First-principles data

[DFT-r2SCAN] amorphous InGaZnO_x (In/Ga/Zn molar ratio 3/1/2), O atom (bonded to 3 In and 1 Zn; 3.67 Å from the defect) at an O vacancy with one H 3.3 Å away (charge -1; as H on metal; the missing O was bonded to 3 In and 1 Zn; the metals nearest to the vacant site are In at 1.7 Å, In at 2.1 Å, In at 2.5 Å, In at 2.7 Å and Zn at 3.7 Å) (remark: not checked against measurements; a learned potential made the glass; it may ionize in a larger cell; metals trap two of the electrons, and in HSE06 such forms are almost never as stable as charge +1; without the cell's charged background, about 0.2 eV higher per unit of positive charge; with the core hole its sign may differ): initial-state O 1s binding energy relative to the average for oxygen in the defect-free film = -0.41 eV, initial-state ΔBE(O 1s) vs. the same atom without the defect = 0.05 eV
[DFT-HSE06] 4H-silicon carbide, As-Be pair (AsSi–BeSi), 4H polytype, charge 0, spin 1/2, on the hexagonal site of Si and the quasi-cubic site of Si, about C1 symmetry, nucleus: As with 4 C at 1.89 to 1.94 Å, part of the defect, 4.51 Å from the atom with the most spin: quadrupole coupling constant e²qQ/h of ⁷⁵As = -44.1 MHz, ηQ = 0.45, atomic spin population (Voronoi partitioning) = 0.002 electrons, p-projected spin magnetization within the atom's PAW sphere = 0.001 electrons, d-orbital spin population in the atom's PAW sphere = 0.001 electrons
[transition-state theory on rev-vdW-DF2//r²SCAN+rVV10] NH2/OH/NH-terminated a-Si2N2O (1.7, 3.4 and 3.4 groups/nm², respectively), etch step (*NH)2(*O)Si(OH) + HF(g) → (*NH)2(*O)SiF + H2O(g) (HF replacing OH), central Si with r(Si–O) = 1.62, 1.66 Å and r(Si–N) = 1.70, 1.73 Å before reaction, scissile bond 1.62 Å, A_cell = 1.18 nm² (remark: r2SCAN+rVV10 missed its lab check on barriers; its edge-sharing tetrahedra may be unusually reactive; one patch of a glass that a learned potential made; one site of one small amorphous model; the surface is metastable, as it has a lower form): log10(k/s⁻¹) for barrier crossing from the adsorbed state at 25 °C = -11.9, log10(k/s⁻¹) for barrier crossing from the adsorbed state at 250 °C = -1.5, log10(k/s⁻¹) for barrier crossing from the adsorbed state at 600 °C = 4.1
[RPBE//rev-vdW-DF2] atomic I adsorbed on Ru(0001) precovered with 1.9 (EtCp) per nm², 1.59 nm² cell (remark: the same calculation in rev-vdW-DF2 missed its lab check on clean surfaces): ΔE_ads (negative for stable adsorption) = -2.42 eV
[r²SCAN+rVV10] a free-standing (0001) film of 6 cation layers cut from wurtzite (P63mc) ZnO, 2×2 cell, with 3 × (F⁻ added on the positive face and H⁺ added on the negative face) per 36 Å² cell (remark: not checked against measurements; unsure, as the film's gap is nearly or fully closed in r2SCAN+rVV10; sensitive to the arrangement of H): E_vac(P+ face) − E_vac(P− face) = 5.78 eV
[DFT-r2SCAN] cubic lead(II) sulfide (PbS) in Fm-3m, (111) slab, step-cut slab, t = 17.3 Å, 2D cell parameters 8.45 Å, 8.45 Å and 60°, on one side, Pb at 1.54 Å inward of the atom nearest the vacuum (remark: may depend on the slab's thickness): Bader charge = 0.97 e, closest Pb-S contact = 2.705 Å
[DFT-r2SCAN] a-InGaZnO4, Ga atom (with a share of the trapped electrons; neighbours O at 1.92, 1.93 and 2.00 Å; H at 1.96 Å; nearest metal Ga at 2.49 Å; 1.47 Å from the defect) at an O vacancy holding one H (charge -1; as H on metal; the missing O was bonded to 2 Ga and 1 Zn; nearest metals Ga at 1.5 Å, Ga at 1.5 Å, Zn at 2.0 Å, Zn at 3.8 Å and In at 3.8 Å) (remark: a learned potential made the glass; metals trap two of the electrons, and in HSE06 such forms are almost never as stable as charge +1): excess s-electron population in the atomic sphere over that of the same atom in the absence of the defect = 0.05
[DFT-r2SCAN] Ag substituting for Ti at the (113) twin boundary in C54 TiSi2, one solute atom per 0.72 nm², with a the shortest axis and c the longest (remark: not checked against measurements): min E_seg vs. substitutional solute in bulk TiSi2 (E_seg < 0: segregation favored) = -1.60 eV
[DFT-r2SCAN] interstitial O in amorphous In-Ga-Zn oxide (In:Ga:Zn = 5:1:6) (remark: a learned potential made the glass; not checked against measurements; it may sooner change its charge at some sites; a lower hop is often missed): standard deviation over sites of the lowest single-hop barrier (charge -2, the spare oxide ion moves on) = 0.30 eV
[LAK ΔSCF on r²SCAN geometries] amorphous SiO2 capacitor with TaN(001) electrodes and 4.0 excess O atoms per nm², Si atom (bonded to 3 O at 1.65 to 1.70 Å and 1 Si at 2.41 Å; 1.2 Å from the defect's centre; 5.1 Å into the amorphous SiO2 from the electrode's outer plane) at an O vacancy (3.9 Å into the amorphous SiO2 from the electrode's outer plane) in a stack (remark: atoms' shifts narrowly missed their lab check; one small model of the interface; the frozen core made Si's shifts 12% too large in test molecules): Si 2p BE shift vs. the same atom without the defect = -0.94 eV
[optB86b-vdW on r²SCAN geometries] cubic gold (Au) in Fm-3m, vacancy-mediated migration of Sc, Au-site substitutional–vacancy pair, vacancy also on the Au site (remark: not checked against measurements): migration barrier in all three dimensions = 0.96 eV, E_saddle,max (solute hops) − E_min (solute–vacancy pair) = 0.96 eV, vacancy–solute binding energy, positive for attraction = 0.02 eV
[DD-PBE0] interstitial O in amorphous In-Ga-Zn oxide (In:Ga:Zn = 2:1:2), at a site where it rests at charge 0 as a peroxide ion, with O bonded to Zn at 2.10 Å, In at 2.20 Å, In at 2.23 Å, and O bonded to In at 2.30 Å, In at 2.41 Å, In at 2.44 Å, Fermi level at the conduction band minimum, against ½O2 (remark: a learned potential made the glass; not checked against measurements, and a related check on crystals missed; a single hole may be bound too weakly; one site in one model): E_f (q = -1) = 0.34 eV
[r²SCAN+rVV10] hexafluoroacetylacetone (enol) adsorbed on fluorinated bixbyite In2O3(111), with 3.4 bridging F per nm², molecularly adsorbed at 0.56 per nm² (remark: at best metastable, as a reacted form is lower in r2SCAN+rVV10; a bond of the surface opens): distortion energy of the surface on adsorption = 1.44 eV, distortion energy of the adsorbate, E_dist,ads = 2.48 eV, E_int between the deformed adsorbate and surface = -5.49 eV, dispersion component of the adsorption energy from the nonlocal correlation functional = -0.63 eV
[DFT-r2SCAN] gallium(III) nitride (GaN), Fe-Be pair (Fe_{Ga}–Be_{i}), lowest formation energy configuration for each q (remark: not checked against measurements): minimum principal component of the elastic dipole tensor, charge state +1, Fermi level at the valence band maximum (positive for expansion) = 7.4 eV, intermediate principal component of the defect elastic dipole in charge state +1, Fermi energy at the valence-band maximum, positive for a defect that expands the host = 7.4 eV, maximum eigenvalue of the elastic dipole tensor Pij for q = +1 and EF = E_VBM (positive = expansive) = 11.5 eV
[BEEF-vdW on rescaled rev-vdW-DF2 geometries] Nb-substituted hexagonal MoSi2(10-11) (one Mo site, 1.7 Å below the Si-terminated surface) (remark: the same calculation in rev-vdW-DF2 missed its lab check on pure metals): substitution energy of Nb for Mo relative to bulk Nb and bulk Mo = -0.29 eV, impurity segregation energy, E(this site) − E(same site type 4.6 Å deep) = -0.16 eV
[DFT-PBEsol] clean alpha-Al2O3 (0001), band of the antisymmetric C-H stretch of CH3 bonded to Si (mixed with the antisymmetric C-H stretch of CH3 bonded to N; 4 modes per cell) at the reacting site after the step SiMe2(NMe2)2 → SiMe2(NMe2)* + NMe2*, cell area 1.4 nm² (remark: other bonds also changed, which the equation doesn't show; the product may have lower forms): avg. bond length (stretching bonds) = 1.104 Å
[rev-vdW-DF2//r²SCAN+rVV10] β-phase Si3N4 (0001) surface functionalized with NH2 at 6.0 groups/nm² and NH at 6.0 groups/nm², etch step (*N)2TiF2 + HCl(g) → (*N)TiClF2 + *NH (HCl breaking the Ti-N back bond; once the site has reacted with 1 HF; Ti in place of the reacting Si atom; the site also has a dative bond to *NH2), 1.50 nm² surface cell (remark: not checked against measurements): energy of the product state with respect to the non-interacting reactants = -1.26 eV
[DFT-r2SCAN] monoclinic hafnia, vacancy-H pair (V_{O}–H_{i}), O site with 3 Hf ligands, mean bond length 2.08 Å, net spin moment 1 μB when the charge is 0 and 0 μB when it is -1, metastable geometry at charge -1 (remark: one charge is never the lowest (negative U); this method missed its lab check): acceptor level (0/1−) above Ev = 4.50 eV, acceptor level (0/1−) below Ec = 0.09 eV
[binary-encounter-Bethe (BEB) theory on G0W0 levels//ωB97X-D3(BJ)] gaseous HfClBr2, name: dibromochlorohafnium (remark: not checked against measurements): σ_ion (total, electron impact, 8 eV) = 0.00951 Å², σ_ion (total, electron impact, 10 eV) = 0.271 Å², σ_ion (total, electron impact, 12 eV) = 0.770 Å², σ_ion (total, electron impact, 15 eV) = 3.59 Å², σ_ion (total, electron impact, 20 eV) = 7.85 Å², σ_ion (total, electron impact, 30 eV) = 12.8 Å²
[rev-vdW-DF2] CH adsorbed on Ru/Si-terminated CsCl-type RuSi(110) precovered with 14.4 Si per nm², 0.97 nm² cell (remark: this method missed its lab check on clean surfaces; the surface itself rearranges; an adsorbed state may be short-lived): formation energy w.r.t. CH4(g) + H2(g) = 0.51 eV, ΔE_ads relative to the clean surface (positive = weaker adsorption) = -1.04 eV
[RPBE on r²SCAN geometries] trigonal Al3Ni2 in P-3m1, vacancy-mediated migration of Cu, substitutional on the Al site, paired with an Al vacancy, chemical potentials limited by the elemental phases or spontaneous vacancy formation, competing compounds neglected (remark: the same calculation in r2SCAN missed its lab check; diffusion in real samples may be far faster): activation energy for diffusion including vacancy formation in the nickel-rich limit = 2.67 eV, activation energy for diffusion including vacancy formation in the aluminum-rich limit = 3.67 eV
[ωB97M-V/SMD//B3LYP-D4] the first transition state in the aqueous oxidation of the Si-H bond of Si(GeH3)(SiH3)2-H (a cluster model of SiGe) by H2O2, 3 further explicit waters, etchant at 1 mol/L, multistep oxidation; at this point: Si-O forms and 2 H transfers: Wiberg bond index of the Si–H bond to the leaving group = 0.90, IAO charge on the central Si atom = 0.33 e, IAO charge on the leaving H = -0.14 e, Wiberg bond order of the Si–O bond being formed = 0.31
[optB88-vdW on rev-vdW-DF2 geometries] bare Cu(110), ordered monolayer of the amine C10H6F17N (R-NH2 → RNH2*, R = 1H,1H,2H,2H-perfluorodecyl) (remark: not checked against measurements; a thicker slab binds a little more weakly; a small difference, which magnifies errors): ΔE per added molecule (2.79 → 3.19 molecules/nm², ΔE < 0 favorable) = -1.9 eV, ΔE per added molecule (3.19 → 3.72 molecules/nm², ΔE < 0 favorable) = -2.4 eV
[r²SCAN+rVV10//rev-vdW-DF2] CH3 adsorbed on Al-terminated RuAl(100) precovered with 1.9 chd per nm², 1.61 nm² cell, chd: 1,3-cyclohexadiene (remark: the same calculation in rev-vdW-DF2 missed its lab check on clean surfaces; the clean surface's cell may differ in width): ΔE_ads relative to the clean surface (positive = weaker adsorption) = -0.04 eV